Task: estimate the ωB97M-V//r2SCAN+rVV10 result for MeSH adsorbed on β-Si3N4(0001) with 6.0 F and 6.0 NH per nm² (0.67 intact molecules per nm²) (remark: not checked against measurements).
Answer: adsorption energy, negative when adsorption is favourable -0.46 eV

Task: estimate the HSE06-D3//r2SCAN+rVV10 result for Hf(NEt2)4 adsorbed on amorphous SiO2 with 2.1 OSiMe3 and 2.1 OH per nm² (0.69 intact molecules per nm²) (remark: not checked against measurements; one small patch, and a learned potential made the glass; the surface is metastable, as it has a lower form).
Answer: adsorption energy, negative when adsorption is favourable -1.03 eV

Task: estimate the r2SCAN+rVV10 result for SiMe3Cl adsorbed on bare anatase TiO2(101) (0.86 intact molecules per nm²) (remark: not checked against measurements; at best metastable, as a reacted form is lower in r2SCAN+rVV10).
Answer: adsorption energy, negative when adsorption is favourable -0.75 eV

Q: What does RPBE-D3//r2SCAN+rVV10 give for SiH2(NEt2)2 adsorbed on Si(100)-(2×1), with one F on each dimer atom (coverage 0.42 per nm², intact) (remark: not checked against measurements)?
A: The adsorption energy, negative when adsorption is favourable is -0.46 eV.

Task: estimate the r2SCAN+rVV10 result for SiPh(OMe)3 adsorbed on TiN(111), with a full layer of O in the places of the next N (coverage 0.68 per nm², intact) (remark: not checked against measurements; an idealized termination; a bond of the surface opens).
Answer: adsorption energy, negative when adsorption is favourable -1.60 eV

Task: estimate the rev-vdW-DF2 result for atomic S adsorbed on Ru(0001), with a full layer of H in fcc hollows (coverage 0.99 per nm²) (remark: not checked against measurements).
Answer: adsorption energy, negative when adsorption is favourable -4.30 eV

Q: What does RPBE-D3//r2SCAN+rVV10 give for SiF₄ on the bare MgO(100) surface (0.71 intact molecules per nm²) (remark: not checked against measurements)?
A: The adsorption energy, negative when adsorption is favourable is -1.35 eV.

Task: estimate the ωB97M-V//r2SCAN+rVV10 result for Zr(NMe2)4 adsorbed on bare α-Al2O3(0001) (0.73 intact molecules per nm²) (remark: not checked against measurements).
Answer: adsorption energy, negative when adsorption is favourable -6.64 eV

Q: What does r2SCAN+rVV10//rev-vdW-DF2 give for the Mo(C₆H₆)(CO)₃/Mo(110) adsorption system (remark: the same calculation in rev-vdW-DF2 missed its lab check)?
A: The surface binding energy of the adsorbate, Eb (negative if bound) is -5.86 eV and the formation energy referenced to solid Mo and gas-phase CH₄, H₂O and H₂ is 8.16 eV.

Q: What does ωB97M-V//r2SCAN+rVV10 give for EtI adsorbed on hydroxylated monoclinic HfO2(-111), with 2.3 terminal OH and 2.3 bridging OH per nm² (coverage 0.76 per nm², intact) (remark: not checked against measurements)?
A: The adsorption energy, negative when adsorption is favourable is -0.86 eV.

Task: estimate the optB88-vdW//rev-vdW-DF2 result for adsorbed CH₃CH₂CH₂CH₃ on silicon-terminated MoSi₂(101̄1) (hexagonal polymorph) (remark: the same calculation in rev-vdW-DF2 missed its lab check).
Answer: surface binding energy of the adsorbate, Eb (negative if bound) -0.50 eV and formation energy referenced to gas-phase CH₄ and H₂ 1.46 eV

Task: estimate the HSE06-D3//r2SCAN+rVV10 result for H₂O on Ge(110) terminated by one H atom per surface Ge atom (0.74 intact molecules per nm²) (remark: not checked against measurements).
Answer: adsorption energy, negative when adsorption is favourable -0.13 eV

Task: estimate the rev-vdW-DF2//r2SCAN+rVV10 result for C2H4 adsorbed on Si0.5Ge0.5(100)-(2×1), with one Cl on each dimer atom (coverage 0.82 per nm², intact) (remark: not checked against measurements; one random arrangement of the alloy; at best metastable, as a reacted form is lower in r2SCAN+rVV10).
Answer: adsorption energy, negative when adsorption is favourable -0.15 eV

Task: estimate the rev-vdW-DF2 result for IrF₆ adsorbed on Ir(111) with a precoverage of 5.8 CH₃ nm⁻² (surface cell area 1.03 nm²) (remark: this method missed its lab check on clean surfaces).
Answer: surface binding energy of the adsorbate, Eb (negative if bound) -2.62 eV and ΔE_ads relative to the clean surface (positive = weaker adsorption) -0.28 eV

Q: What does r2SCAN+rVV10 give for C₂H₄ on pristine freestanding graphene (0.77 intact molecules per nm²)?
A: The adsorption energy, negative when adsorption is favourable is -0.20 eV.